DFT results

According to DFT-PBEsol, ordered In0.5Al0.25Ga0.25As0.25Sb0.75 (#38) (remark: doubtful) has an elastic Debye temperature of 229.6 K.